Computed values

A-type La2O3, Y_La-V_O pair, charge +1, spin 1/2, on the O site with 6 La at a mean 2.73 Å, about Cs symmetry, nucleus: La with 7 O at 2.35 to 2.78 Å, 6.14 Å from the atom with the most spin, mean of 2 alike / HSE06 hybrid DFT (remark: the isotropic part lacks core polarization) / ¹³⁹La isotropic hyperfine coupling constant 12.0 MHz / b(¹³⁹La) (A∥ = a_iso + 2b) 0.20 MHz